binary-encounter-Bethe (BEB) theory on Hartree-Fock orbitals with an ωB97M-V threshold run on gaseous Ir(OAc), name: (acetato)iridium (remark: not checked against measurements; its ionization threshold is unsure; Hartree-Fock's electronic state may differ from DFT's; a ground state's spin is unsure) finished: total electron-impact ionization cross section at 70 eV = 13.3 Å², total electron-impact ionization cross section at 100 eV = 13.3 Å², total electron-impact ionization cross section at 200 eV = 11.0 Å², total electron-impact ionization cross section at 500 eV = 6.72 Å², total electron-impact ionization cross section at 1000 eV = 4.14 Å²
binary-encounter-Bethe (BEB) theory on Hartree-Fock orbitals with an ωB97M-V threshold run on gaseous Mo(NtBu)2F2, name: bis(tert-butylimido)difluoromolybdenum (remark: not checked against measurements; Hartree-Fock's electronic state may differ from DFT's) finished: total electron-impact ionization cross section at 70 eV = 28.5 Å², total electron-impact ionization cross section at 100 eV = 28.5 Å², total electron-impact ionization cross section at 200 eV = 23.6 Å², total electron-impact ionization cross section at 500 eV = 14.3 Å², total electron-impact ionization cross section at 1000 eV = 8.77 Å²
binary-encounter-Bethe (BEB) theory on Hartree-Fock orbitals with an ωB97M-V threshold run on gaseous MnS, name: manganese monosulfide (remark: not checked against measurements; its ionization threshold is unsure; Hartree-Fock's electronic state may differ from DFT's) finished: total electron-impact ionization cross section at 70 eV = 8.20 Å², total electron-impact ionization cross section at 100 eV = 7.60 Å², total electron-impact ionization cross section at 200 eV = 5.80 Å², total electron-impact ionization cross section at 500 eV = 3.39 Å², total electron-impact ionization cross section at 1000 eV = 2.07 Å²
binary-encounter-Bethe (BEB) theory on Hartree-Fock orbitals with an ωB97M-V threshold run on gaseous CdMe2, name: dimethylcadmium (remark: not checked against measurements; its ionization threshold is unsure) finished: total electron-impact ionization cross section at 70 eV = 10.5 Å², total electron-impact ionization cross section at 100 eV = 10.3 Å², total electron-impact ionization cross section at 200 eV = 8.34 Å², total electron-impact ionization cross section at 500 eV = 5.04 Å², total electron-impact ionization cross section at 1000 eV = 3.11 Å²
binary-encounter-Bethe (BEB) theory on Hartree-Fock orbitals with an ωB97M-V threshold run on gaseous IrI(CO)2, name: dicarbonyliodoiridium (remark: not checked against measurements; Hartree-Fock's electronic state may differ from DFT's) finished: total electron-impact ionization cross section at 70 eV = 14.8 Å², total electron-impact ionization cross section at 100 eV = 14.5 Å², total electron-impact ionization cross section at 200 eV = 11.7 Å², total electron-impact ionization cross section at 500 eV = 7.00 Å², total electron-impact ionization cross section at 1000 eV = 4.29 Å²
binary-encounter-Bethe (BEB) theory on Hartree-Fock orbitals with an ωB97M-V threshold run on gaseous In(OAc)2, name: bis(acetato)indium (remark: not checked against measurements) finished: total electron-impact ionization cross section at 70 eV = 16.5 Å², total electron-impact ionization cross section at 100 eV = 16.9 Å², total electron-impact ionization cross section at 200 eV = 14.5 Å², total electron-impact ionization cross section at 500 eV = 9.07 Å², total electron-impact ionization cross section at 1000 eV = 5.66 Å²
binary-encounter-Bethe (BEB) theory on Hartree-Fock orbitals with an ωB97M-V threshold run on gaseous InH2(tBu), name: (tert-butyl)dihydridoindium (remark: not checked against measurements) finished: total electron-impact ionization cross section at 70 eV = 15.7 Å², total electron-impact ionization cross section at 100 eV = 15.2 Å², total electron-impact ionization cross section at 200 eV = 12.2 Å², total electron-impact ionization cross section at 500 eV = 7.23 Å², total electron-impact ionization cross section at 1000 eV = 4.42 Å²
binary-encounter-Bethe (BEB) theory on Hartree-Fock orbitals with an ωB97M-V threshold run on gaseous GeH(NH2), name: amidohydridogermanium (remark: not checked against measurements) finished: total electron-impact ionization cross section at 70 eV = 6.74 Å², total electron-impact ionization cross section at 100 eV = 6.32 Å², total electron-impact ionization cross section at 200 eV = 4.77 Å², total electron-impact ionization cross section at 500 eV = 2.70 Å², total electron-impact ionization cross section at 1000 eV = 1.61 Å²
binary-encounter-Bethe (BEB) theory on Hartree-Fock orbitals with an ωB97M-V threshold run on gaseous MoO2F, name: fluorodioxomolybdenum (remark: not checked against measurements; Hartree-Fock's electronic state may differ from DFT's) finished: total electron-impact ionization cross section at 70 eV = 6.75 Å², total electron-impact ionization cross section at 100 eV = 7.10 Å², total electron-impact ionization cross section at 200 eV = 6.35 Å², total electron-impact ionization cross section at 500 eV = 4.10 Å², total electron-impact ionization cross section at 1000 eV = 2.59 Å²
binary-encounter-Bethe (BEB) theory on Hartree-Fock orbitals with an ωB97M-V threshold run on gaseous SnCl2(OMe), name: dichloro(methoxo)tin (remark: not checked against measurements) finished: total electron-impact ionization cross section at 70 eV = 13.5 Å², total electron-impact ionization cross section at 100 eV = 13.1 Å², total electron-impact ionization cross section at 200 eV = 10.3 Å², total electron-impact ionization cross section at 500 eV = 6.00 Å², total electron-impact ionization cross section at 1000 eV = 3.62 Å²
binary-encounter-Bethe (BEB) theory on Hartree-Fock orbitals with an ωB97M-V threshold run on gaseous BH2(NEt2), name: (diethylamino)borane (remark: not checked against measurements) finished: total electron-impact ionization cross section at 70 eV = 15.0 Å², total electron-impact ionization cross section at 100 eV = 14.7 Å², total electron-impact ionization cross section at 200 eV = 11.7 Å², total electron-impact ionization cross section at 500 eV = 6.83 Å², total electron-impact ionization cross section at 1000 eV = 4.14 Å²
binary-encounter-Bethe (BEB) theory on Hartree-Fock orbitals with an ωB97M-V threshold run on gaseous ZnEt(nBu), name: butyl(ethyl)zinc (remark: not checked against measurements) finished: total electron-impact ionization cross section at 70 eV = 19.2 Å², total electron-impact ionization cross section at 100 eV = 18.8 Å², total electron-impact ionization cross section at 200 eV = 15.2 Å², total electron-impact ionization cross section at 500 eV = 9.18 Å², total electron-impact ionization cross section at 1000 eV = 5.68 Å²
binary-encounter-Bethe (BEB) theory on Hartree-Fock orbitals with an ωB97M-V threshold run on gaseous CH2C≡CH, name: propargyl radical (remark: not checked against measurements) finished: total electron-impact ionization cross section at 70 eV = 6.64 Å², total electron-impact ionization cross section at 100 eV = 6.43 Å², total electron-impact ionization cross section at 200 eV = 5.06 Å², total electron-impact ionization cross section at 500 eV = 2.95 Å², total electron-impact ionization cross section at 1000 eV = 1.78 Å²
binary-encounter-Bethe (BEB) theory on Hartree-Fock orbitals with an ωB97M-V threshold run on gaseous AlMe2(NSi2H6), name: (disilylamido)dimethylaluminium (remark: not checked against measurements) finished: total electron-impact ionization cross section at 70 eV = 18.6 Å², total electron-impact ionization cross section at 100 eV = 17.7 Å², total electron-impact ionization cross section at 200 eV = 13.5 Å², total electron-impact ionization cross section at 500 eV = 7.70 Å², total electron-impact ionization cross section at 1000 eV = 4.61 Å²
binary-encounter-Bethe (BEB) theory on Hartree-Fock orbitals with an ωB97M-V threshold run on gaseous As(vinyl), name: vinylarsenic (remark: not checked against measurements) finished: total electron-impact ionization cross section at 70 eV = 8.80 Å², total electron-impact ionization cross section at 100 eV = 8.27 Å², total electron-impact ionization cross section at 200 eV = 6.25 Å², total electron-impact ionization cross section at 500 eV = 3.53 Å², total electron-impact ionization cross section at 1000 eV = 2.11 Å²
binary-encounter-Bethe (BEB) theory on Hartree-Fock orbitals with an ωB97M-V threshold run on gaseous Hf(OMe)4(AsH3), name: (arsine)tetramethoxohafnium (remark: not checked against measurements; Hartree-Fock's electronic state may differ from DFT's) finished: total electron-impact ionization cross section at 70 eV = 25.5 Å², total electron-impact ionization cross section at 100 eV = 25.3 Å², total electron-impact ionization cross section at 200 eV = 20.7 Å², total electron-impact ionization cross section at 500 eV = 12.4 Å², total electron-impact ionization cross section at 1000 eV = 7.57 Å²